First-principles data

DFT (r2SCAN) predicts that Sc₆C₂Bi₃ (space group I4/mmm, no. 139) has a density of states at the Fermi level of 0.37 per eV per atom.

DFT (r2SCAN) gives Ni₅Sb (space group Cmmm, no. 65) a density of states at the Fermi level of 1.16 per eV per atom.

DFT (r2SCAN) predicts that TiVGaC (space group P3̄m1, no. 164) has a density of states at the Fermi level of 0.34 per eV per atom.

r²SCAN+rVV10 gives K2NiCrSe4 (space group Fddd) a density of states at the Fermi level of 0.39 per eV per atom.

DFT (r2SCAN) gives Pd₃Pt₂Cu₆ (space group R3̄m, no. 166) a density of states at the Fermi level of 0.41 per eV per atom.

DFT (r2SCAN) predicts that Y3PtAu2 (space group P4/mmm) has a density of states at the Fermi level of 0.63 per eV per atom.

DFT (r2SCAN) gives YCo₂B₆ (space group Immm, no. 71) a density of states at the Fermi level of 0.26 per eV per atom.

DFT (r2SCAN) predicts that KHg₂F₇ (space group Cmmm, no. 65) has a density of states at the Fermi level of 0.27 per eV per atom.